DFT results

| crystal | case | functional | remark | result |
|---|---|---|---|---|
| amorphous In-Ga-O with In:Ga = 1:5 | O atom (bonded to 3 Ga; 2.57 Å from the defect) at an O vacancy holding one H (charge -1; as H on metal; the missing O was bonded to 3 Ga; nearest metals Ga at 2.0 Å, Ga at 2.2 Å, Ga at 2.2 Å, Ga at 3.4 Å and In at 3.5 Å) | DFT (r2SCAN) | such values missed their lab check; a learned potential made the glass; it may ionize in a larger cell; metals trap two of the electrons, and in HSE06 such forms are almost never as stable as charge +1 | electric quadrupole coupling constant C_Q of the O-17 nucleus 6.17 MHz; asymmetry parameter of the nuclear quadrupole interaction 0.73 |
| amorphous 1:4:1 indium-gallium-zinc oxide | O atom (bonded to 1 In, 1 Ga and 2 Zn; 3.96 Å from the defect) at an O vacancy holding one H (charge +1; as H on metal; the missing O was bonded to 1 In, 1 Ga and 1 Zn; nearest metals Ga at 1.9 Å, In at 2.1 Å, Zn at 2.2 Å, Ga at 3.5 Å and Zn at 3.6 Å) | HSE06 on r²SCAN geometries | such values missed their lab check; a learned potential made the glass | electric quadrupole coupling constant C_Q of the O-17 nucleus -2.06 MHz |
| amorphous In-Ga-O with In:Ga = 2:1 | O atom (bonded to 3 In; 2.92 Å from the defect) at an O vacancy holding one H (charge +1; as H on metal; the missing O was bonded to 2 In and 1 Ga; nearest metals Ga at 2.0 Å, In at 2.1 Å, In at 2.2 Å, In at 3.4 Å and In at 3.6 Å) | DFT (r2SCAN) | such values missed their lab check; a learned potential made the glass; includes a lasting rearrangement of the glass | electric quadrupole coupling constant C_Q of the O-17 nucleus 5.63 MHz; asymmetry parameter of the nuclear quadrupole interaction 0.26 |
| amorphous In-Ga-O with In:Ga = 1:2 | O atom (bonded to 2 In and 1 Ga; 3.80 Å from the defect) at interstitial H (charge +1; as a hydroxyl; nearest metals In at 2.5 Å, In at 2.5 Å, In at 2.7 Å, Ga at 2.7 Å and Ga at 2.7 Å) | LAK on r²SCAN geometries | such values missed their lab check; a learned potential made the glass | electric quadrupole coupling constant C_Q of the O-17 nucleus 4.78 MHz |
| amorphous In-Zn-O with In:Zn = 2:1 | O atom (bonded to 3 In and 1 Zn; 3.59 Å from the defect) at an O vacancy holding one H (charge +1; as H on metal; the missing O was bonded to 3 In and 1 Zn; nearest metals Zn at 2.0 Å, In at 2.1 Å, In at 2.2 Å, In at 2.8 Å and In at 3.5 Å) | DFT (r2SCAN) | such values missed their lab check; a learned potential made the glass; the sign means little, as η is near 1 | electric quadrupole coupling constant C_Q of the O-17 nucleus 2.73 MHz; asymmetry parameter of the nuclear quadrupole interaction 0.97 |
| amorphous In-Ga-Zn oxide (In:Ga:Zn = 2:3:1) | O atom (bonded to 1 Ga and 2 Zn; 3.96 Å from the defect) at an O vacancy (charge +2; the missing O was bonded to 1 In and 2 Ga; nearest metals Ga at 2.0 Å, In at 2.0 Å, Ga at 3.0 Å, Ga at 3.1 Å and Ga at 3.5 Å) | DFT (r2SCAN) | such values missed their lab check; a learned potential made the glass | electric quadrupole coupling constant C_Q of the O-17 nucleus 4.55 MHz; asymmetry parameter of the nuclear quadrupole interaction 0.66 |
| melt-quenched amorphous InGaZnO₄ (quench rate 3 K/ps) | O atom (bonded to 1 In, 1 Ga and 2 Zn; to 2 In, 1 Ga and 1 Zn without the defect; 3.39 Å from the defect) at an O vacancy (charge 0; the missing O was bonded to 2 In and 2 Zn; nearest metals In at 1.9 Å, In at 1.9 Å, Zn at 2.2 Å, Zn at 2.3 Å and Ga at 3.4 Å) | LAK on r²SCAN geometries | such values missed their lab check; a learned potential made the glass | electric quadrupole coupling constant C_Q of the O-17 nucleus -3.22 MHz |